Task: estimate the r2SCAN+rVV10 result for the band of the rock of CH3 bonded to three Ru (the higher in wavenumber of 2 such; one mode per cell) at the reacting site after the step OMe* → O* + CH3* (earlier: OMe is adsorbed alone) on bare Ru(0001) (1.0 nm² cell) (remark: such values missed their lab check in r2SCAN+rVV10; the product may have lower forms).
Answer: harmonic wavenumber 479 cm-1 and harmonic wavenumber with D in place of H 360 cm-1

Task: estimate the rev-vdW-DF2 result for the band of the bend of OH bonded to Si (mixed with the Si-O stretch of OH bonded to Si; one mode per cell) at the reacting site before the step O-H* + O-Hf(NEtMe)3* → (O)2Hf(NEtMe)2* + HNEtMe (earlier: Hf(NEtMe)4 binds at O-H and loses NEtMe as HNEtMe) on a-SiO2 surface at a coverage of 4.1 OH/nm² (simulation cell of 1.5 nm²) (remark: such values missed their lab check in r2SCAN+rVV10; one small patch, and a learned potential made the glass).
Answer: harmonic wavenumber 1035 cm-1

Task: estimate the r2SCAN+rVV10 result for a gain peak (mostly the less bonded N-H stretch of hydrogen-bonded NH2 bonded to Hf and Si) in the infrared difference spectrum (after less before, reacting groups only, field normal to the surface, 20 cm-1 line width) of the step N-HfCl3* + NH3 → N-HfCl2(NH2)* + HCl (earlier: HfCl4 binds at N-H and loses Cl as HCl) on (0001) surface of β-Si3N4 bearing 6.0 NH2 and 6.0 NH per square nanometer (simulation cell of 1.5 nm²) (remark: such values missed their lab check in r2SCAN+rVV10; the product may have lower forms).
Answer: harmonic wavenumber 3518 cm-1

Task: estimate the r2SCAN+rVV10 result for the band of the symmetric Ru-C stretch of CH bonded to two C and Ru (one mode per cell) at the reacting site after the step Ru(EtCp)2 → C14H17Ru* + H* (Ru(EtCp)2 dissociates at a C-H bond of an ethyl's CH3) on clean Ir(111) surface (simulation cell of 1.0 nm²) (remark: such values missed their lab check in r2SCAN+rVV10; the product may have lower forms).
Answer: harmonic wavenumber 357 cm-1 and harmonic wavenumber with D in place of H 334 cm-1

Q: What does PBEsol at r2SCAN's lattice give for Zr(La)-H(i) in hexagonal La2O3 in P-3m1 (charge +2, C1 symmetry, local vibrational mode: the 3rd highest of 3 found about its light atoms, a bend or wag of H across its bond to O) (remark: the structure may be metastable in r2SCAN; further local modes may be missing)?
A: The harmonic wavenumber is 955 cm-1.

Task: estimate the PBEsol result for the band of the bend of CH bonded to two C and two Mo (mixed with the C-C stretch of CH bonded to two C and two Mo; the 3rd highest in wavenumber of 7 such; 2 modes per cell) at the reacting site before the step C5H5* → C5H4* + H* (earlier: Cp is adsorbed alone) on clean Mo(110) surface (simulation cell of 1.1 nm²) (remark: such values missed their lab check in r2SCAN+rVV10).
Answer: harmonic wavenumber (intensity-weighted mean) 1187 cm-1

Task: estimate the RPBE at r2SCAN's lattice result for Si(Zr)-Y(Zr) in monoclinic O2Zr in P2_1/c (charge -1, C1 symmetry, local vibrational mode: the highest of 3) (remark: its lab check passed, but had no case like this).
Answer: harmonic wavenumber 892 cm-1

Q: What does PBEsol give for the band of the bend of OH bonded to three Al (the lower in wavenumber of 2 such; one mode per cell) at the reacting site after the step O-SiMe3* + AlMe3 → O-AlMe2* + SiMe4 (earlier: SiMe3(NMe2) binds at O-H and loses NMe2 as HNMe2) on surface-hydroxylated α-Al2O3(0001) with bridge-bonded OH at an areal density of 15.3 nm⁻² (simulation cell of 1.4 nm²) (remark: such values missed their lab check in r2SCAN+rVV10; the product may have lower forms; less sure, as it couples to atoms that were held)?
A: The harmonic wavenumber is 811 cm-1.

Task: estimate the r2SCAN+rVV10 result for the band of the W-O stretch of O bonded to Mo and three W (mixed with the Mo-O stretch of O bonded to Mo and three W; the 2nd highest in wavenumber of 3 such; 2 modes per cell) at the reacting site after the step MoO2Cl* → MoO2* + Cl* (earlier: MoO2Cl2 dissociates at its bond to Cl) on clean W(110) surface (simulation cell of 1.1 nm²) (remark: such values missed their lab check in r2SCAN+rVV10; other bonds also changed, which the equation doesn't show; the product may have lower forms).
Answer: harmonic wavenumber (intensity-weighted mean) 398 cm-1

Task: estimate the r2SCAN result for Mg on Al's site next to interstitial H in rhombohedral LaAlO3 in R-3c (charge 0, C1 symmetry, local vibrational mode: the 3rd highest of 4, a bend or wag of H across its bond to O) (remark: may depend on the cell's size and k-points).
Answer: harmonic wavenumber 1163 cm-1 and harmonic wavenumber (D in place of the defect's H) 839 cm-1

Task: estimate the r2SCAN result for N(O)-Si(Y) in bixbyite O3Y2 (charge +3, C1 symmetry, local vibrational mode: the 3rd highest of 5) (remark: its lab check passed, but had no case like this).
Answer: harmonic wavenumber 863 cm-1, harmonic wavenumber (¹⁵N in place of ¹⁴N at the defect's N) 862 cm-1, harmonic wavenumber (³⁰Si in place of ²⁸Si at the defect's Si) 851 cm-1 and harmonic wavenumber (¹⁸O in place of ¹⁶O at an O 1.66 Å from the defect's Si) 851 cm-1

Task: estimate the RPBE at r2SCAN's lattice result for P on Ga's site in zinc-blende GaP in F-43m (charge 0, C3v symmetry, local vibrational mode: the highest of 3, 2-fold degenerate).
Answer: harmonic wavenumber (64-site cell, one k-point) 453 cm-1

Task: estimate the r2SCAN+rVV10 result for the band of the O-H stretch of hydrogen-bonded OH bonded to two Hf (one mode per cell) at the reacting site after the step O-H* + RuCp2 → O-Ru(C5H5)* + CpH on hydroxylated monoclinic HfO2(-111), with 2.3 terminal OH and 2.3 bridging OH per nm² (1.3 nm² cell) (remark: such values missed their lab check in r2SCAN+rVV10; the product may have lower forms).
Answer: harmonic wavenumber 3275 cm-1 and harmonic wavenumber with D in place of H 2387 cm-1

Q: What does rev-vdW-DF2 give for the band of the symmetric Zn-C stretch of CH3 bonded to two Zn (one mode per cell) at the reacting site after the step AlMe2* → AlMe* + Me* (earlier: AlMe3 monomer dissociates at its bond to Me) on a-InGaZnO4, bare surface (simulation cell of 1.2 nm²) (remark: such values missed their lab check in r2SCAN+rVV10; one small patch, and a learned potential made the glass; the product may have lower forms)?
A: The harmonic wavenumber is 455 cm-1.

Task: estimate the PBEsol result for the band of the antisymmetric deformation of CH3 bonded to Si (2 modes per cell) at the reacting site after the step SiH3CH3(g) → SiH2CH3* + H* (at two bonded surface atoms (bare Ge and bare Ge)) on Si(110) covered with hydrogen except at the reacting site (simulation cell of 1.3 nm²) (remark: the product may have lower forms).
Answer: harmonic wavenumber (intensity-weighted mean) 1375 cm-1

Task: estimate the PBEsol result for B(Ge)-F(i) in α-Ge (at the measured lattice, charge 0, Cs symmetry, local vibrational mode: the highest of 4, mainly a stretch of F-B).
Answer: harmonic wavenumber (64-site cell, one k-point) 743 cm-1

Task: estimate the PBEsol result for the band of the torsion of CH3 bonded to N (one mode per cell) at the reacting site after the step SiMe3* → SiMe2* + Me* (earlier: SiMe3(NMe2) dissociates at its bond to NMe2) on clean Al(111) surface (simulation cell of 1.1 nm²) (remark: such values missed their lab check in r2SCAN+rVV10; the product may have lower forms).
Answer: harmonic wavenumber 287 cm-1

Q: What does PBEsol at r2SCAN's lattice give for Ge on C's site next to interstitial C in C in Fd-3m (charge -1, Cs symmetry, local vibrational mode: the 3rd highest of 5 found about its light atoms, mostly of atoms other than the defect's C) (remark: the defect has a further local mode, which wasn't calculated)?
A: The harmonic wavenumber is 1444 cm-1.

Q: What does HSE06 at r2SCAN's lattice give for Mg on Ga's site next to N on As's site in zinc-blende GaAs in F-43m (charge -1, C3v symmetry, local vibrational mode: the 2nd highest of 3, mainly a stretch of Mg-N)?
A: The harmonic wavenumber (64-site cell, one k-point) is 488 cm-1.

Task: estimate the PBEsol at r2SCAN's lattice result for Be on In's site next to O on P's site in zinc-blende InP in F-43m (charge +2, Cs symmetry, local vibrational mode: the highest of 8 found about its light atoms, shared by the defect's Be and O).
Answer: harmonic wavenumber (64-site cell, one k-point) 1058 cm-1

Task: estimate the PBEsol result for the band of the Ge-H stretch of GeH bonded to three Si (one mode per cell) at the reacting site after the step O-H* + MoO2Cl2 → O-MoO2Cl* + HCl on Si0.5Ge0.5(100) with each dimer bearing OH at its Si end and H at its Ge end, on alternating sides from dimer to dimer along the row (simulation cell of 1.2 nm²) (remark: one random arrangement of the alloy; the product may have lower forms).
Answer: harmonic wavenumber 2032 cm-1

Task: estimate the rev-vdW-DF2 result for the band of the Hf-O stretch of OH bonded to Hf and In (mixed with the In-O stretch of OH bonded to Hf and In; one mode per cell) at the reacting site after the step O-H* + HfCl4 → O-HfCl3* + HCl on hydroxylated bixbyite-type In2O3(111) (3.4 bridging OH nm⁻²) (simulation cell of 1.8 nm²) (remark: such values missed their lab check in r2SCAN+rVV10; noisy force constants; the product may have lower forms).
Answer: harmonic wavenumber 404 cm-1

Task: estimate the PBEsol result for the band of the C-H stretch of CH bonded to two C and Ru (5 modes per cell) at the reacting site after the step RuCp2 → Ru(C5H5)* + C5H5* on clean Rh(111) surface (simulation cell of 1.0 nm²) (remark: such values missed their lab check in r2SCAN+rVV10; the product may have lower forms).
Answer: harmonic wavenumber (intensity-weighted mean) 3166 cm-1

Q: What does rev-vdW-DF2 give for the band of the torsion of OH bonded to Ga (mixed with the Ga-O stretch of OH bonded to two Ga; the lower in wavenumber of 2 such; 2 modes per cell) on hydroxylated (010) face of β-phase Ga2O3 with singly coordinated OH at 5.8 nm⁻² and bridging OH at 5.8 nm⁻² (simulation cell of 1.4 nm²) (remark: such values missed their lab check in r2SCAN+rVV10; less sure, as it couples to atoms that were held)?
A: The harmonic wavenumber (intensity-weighted mean) is 423 cm-1.